Calculated properties

| crystal | symmetry | case | theory | result |
|---|---|---|---|---|
| La₃Ge | Pm-3m, #221 | - | AM05 | D(E) averaged from about 0.2 eV below to about 0.2 eV above EF 1.221 states/eV per atom; VRH shear modulus G 28.33 GPa; VRH-averaged elastic modulus E 71.39 GPa; elastic stiffness c11 76.76 GPa; elastic stiffness c12 35.89 GPa; elastic stiffness c44 35.27 GPa |
| δ-hafnium(III) nitride | - | +1.2% uniaxial strain along [111] | r²SCAN | D(E) averaged from about 0.2 eV below to about 0.2 eV above EF 0.297 states/eV per atom; mean Fermi velocity ⟨vF⟩ 11.02 10⁵ m/s; ΔE vs. the undeformed cell 1.776 meV atom⁻¹; axial stress under uniaxial loading (tensile positive) 4.064 GPa |
| WRuO₅ | Amm2, #38 | - | optB88-vdW | D(E) averaged from about 0.2 eV below to about 0.2 eV above EF 0.255 states/eV per atom |
| SnNbTiC | P6₃mc, #186 | on the lattice of TiNbGaC | r²SCAN | D(E) averaged from about 0.2 eV below to about 0.2 eV above EF 0.457 states/eV per atom |
| SnIrSc | F-43m, #216 | - | vdW-DF3-opt1 | D(E) averaged from about 0.2 eV below to about 0.2 eV above EF 1.150 states/eV per atom; mean Fermi velocity ⟨vF⟩ 3.201 10⁵ m/s |
| V₅S₄ | I4/m, #87 | - | r²SCAN | D(E) averaged from about 0.2 eV below to about 0.2 eV above EF 0.595 states/eV per atom |
| Al₂Ni₂Ge | P-3m1, #164 | - | HSE | D(E) averaged from about 0.2 eV below to about 0.2 eV above EF 0.194 states/eV per atom; VRH shear modulus G 88.28 GPa; VRH-averaged elastic modulus E 221.3 GPa; elastic stiffness c11 259.5 GPa; elastic stiffness c12 117.7 GPa; elastic stiffness c13 76.72 GPa |
| ScYP₂ | R-3m, #166 | - | GGA-PBEsol | D(E) averaged from about 0.2 eV below to about 0.2 eV above EF 0.131 states/eV per atom; VRH shear modulus G 63.23 GPa; VRH-averaged elastic modulus E 155.9 GPa; elastic stiffness c11 177.1 GPa; elastic stiffness c12 49.35 GPa; elastic stiffness c13 65.64 GPa |
| Al (aluminium) | Cmcm, #63 | - | HSE | D(E) averaged from about 0.2 eV below to about 0.2 eV above EF 0.339 states/eV per atom; mean Fermi velocity ⟨vF⟩ 14.71 10⁵ m/s |
| Ga3In2Bi5 | I-4m2 | - | optB88-vdW | D(E) averaged from about 0.2 eV below to about 0.2 eV above EF 0.144 states/eV per atom |
| GaPt₄Ba | F-43m, #216 | - | GGA-PBEsol | D(E) averaged from about 0.2 eV below to about 0.2 eV above EF 0.289 states/eV per atom |
| CrTa₅ | C2/m, #12 | +2% uniaxial strain along [001] | r2SCAN+rVV10 | D(E) averaged from about 0.2 eV below to about 0.2 eV above EF 1.133 states/eV per atom; ΔE vs. the undeformed cell 3.638 meV atom⁻¹; axial stress under uniaxial loading (tensile positive) 3.352 GPa |
| V₂Hf₂CN₃ | P4/mmm, #123 | - | r2SCAN-L | D(E) averaged from about 0.2 eV below to about 0.2 eV above EF 0.419 states/eV per atom; spin polarization P close to the Fermi level 37.55 % |
| BiInOTe | Cmme, #67 | at 1.5 GPa | GGA-PBEsol | D(E) averaged from about 0.2 eV below to about 0.2 eV above EF 0.443 states/eV per atom |
| Hf2PdSi2 | Immm | at 3 GPa | r2SCAN-L | D(E) averaged from about 0.2 eV below to about 0.2 eV above EF 0.524 states/eV per atom |
| PdV₂ | P4/nmm, #129 | at 4 GPa | HSE | D(E) averaged from about 0.2 eV below to about 0.2 eV above EF 0.604 states/eV per atom |